Simulation summary

## RbKSe$_5$ (Cm)
r²SCAN results
formation enthalpy: -0.69 eV atom⁻¹

## As$_4$Te$_3$ (R$\bar{3}$m)
r2SCAN+D4 results
remark: doubtful: it includes the strain energy of another functional's geometry
formation enthalpy: 0.04 eV atom⁻¹

## LiGaPb$_2$O$_6$ (P$\bar{3}$1m)
r²SCAN results
formation enthalpy: -1.29 eV atom⁻¹

## Mn$_2$FeNi$_6$ (C2/m)
SevenNet-0 (machine-learned potential) results
formation enthalpy: -0.03 eV atom⁻¹

## K$_2$TeCl$_4$Br$_2$ (I4/mmm)
PET-OMAD-S (machine-learned potential) results
formation enthalpy: -1.23 eV atom⁻¹

## La2CoAg (R3m)
PBEsol results
formation enthalpy: -0.07 eV atom⁻¹

## AuSbO$_2$ (C2/m)
PBEsol results
remark: doubtful
formation enthalpy: -0.77 eV atom⁻¹

## CdRhCl6 (R-3)
PET-OMat-S (machine-learned potential) results
formation enthalpy: -0.83 eV atom⁻¹

## ZrScFe7 (Cm)
WC results
remark: doubtful: it includes the strain energy of another functional's geometry
formation enthalpy: -0.13 eV atom⁻¹

## Ca$_2$SiTe$_4$ (Imma), Imma order with 62% unlike pairs
MACE-MPA-0 (machine-learned potential) results
formation enthalpy: -0.65 eV atom⁻¹

## MgPb$_3$S$_3$Se (R3m)
rMS-RPBEl results
remark: doubtful: it includes the strain energy of another functional's geometry
formation enthalpy: -0.62 eV atom⁻¹

## Cu2VCl6 (R3)
r2SCAN+D3(BJ) results
formation enthalpy: -1.07 eV atom⁻¹

## ScPb (Pnma)
HSE06 results
formation enthalpy: -0.41 eV atom⁻¹

## TaVTi2Se8 (P-1)
SCAN+rVV10 results
remark: doubtful: it includes the strain energy of another functional's geometry
formation enthalpy: -1.04 eV atom⁻¹

## ZrFe$_6$Ge$_4$Si$_2$ (P6/mmm)
PET-OMat-S (machine-learned potential) results
formation enthalpy: -0.36 eV atom⁻¹

## Ba$_4$MgO$_5$ (I4/m)
BLYP results
remark: doubtful: it includes the strain energy of another functional's geometry
formation enthalpy: -2.54 eV atom⁻¹

## CoNi3Si2 (P-6m2)
HSE06 results
remark: doubtful: it includes the strain energy of another functional's geometry
formation enthalpy: -0.38 eV atom⁻¹

## NbRuCu (I4mm)
PBEsol results
formation enthalpy: -0.08 eV atom⁻¹

## Fe$_2$S$_3$N (Cc)
r²SCAN results
formation enthalpy: -0.19 eV atom⁻¹

## Ti5Al3 (I4/mcm)
GAM results
formation enthalpy: -0.30 eV atom⁻¹

## La$_3$Cu (Imm2)
WC results
remark: doubtful: it includes the strain energy of another functional's geometry
formation enthalpy: 0.04 eV atom⁻¹

## Y$_2$OS$_2$ (P2$_1$/c)
PBEsol results
formation enthalpy: -2.74 eV atom⁻¹

## Na$_4$CdAs$_2$ (R$\bar{3}$m)
LAK results
remark: doubtful: it includes the strain energy of another functional's geometry
formation enthalpy: -0.50 eV atom⁻¹

## Sc2AsSb (P4/mmm)
RPA@r2SCAN results
formation enthalpy: -1.21 eV atom⁻¹

## SrPdCl$_6$ (R$\bar{3}$m)
r²SCAN results
formation enthalpy: -1.35 eV atom⁻¹

## Mn$_2$Al$_3$Ga$_3$ (C222)
PBEsol results
formation enthalpy: -0.14 eV atom⁻¹

## Fe$_2$Rh$_5$Pt (I4/mmm)
PET-OMat-S (machine-learned potential) results
formation enthalpy: -0.07 eV atom⁻¹

## Ag$_5$Al$_4$ (I4/mmm)
r²SCAN results
formation enthalpy: 0.00 eV atom⁻¹

## CaTiIrGa (F$\bar{4}$3m)
r²SCAN results
formation enthalpy: -0.49 eV atom⁻¹

## Ir$_7$Ag (Fm$\bar{3}$m)
MACE-MPA-0 (machine-learned potential) results
formation enthalpy: 0.22 eV atom⁻¹

## Mo$_3$Ru$_4$Zn (R$\bar{3}$m)
PBEsol results
formation enthalpy: 0.13 eV atom⁻¹

## Sc$_2$TaCo (Imm2)
PET-OMat-S (machine-learned potential) results
formation enthalpy: -0.06 eV atom⁻¹